DFT results

compound  case  functional  remark  activation energy of the vacancy hop relative to that of Nb itself (difference in barriers minus vacancy binding) [eV]
Pd_Nb in a-NbN  mean across local environments, one per site  PBEsol on r2SCAN geometries  not checked against measurements; a learned potential made the glass; only 1 site gave a value; sites were chosen for an easy hop of the host's atom  0.00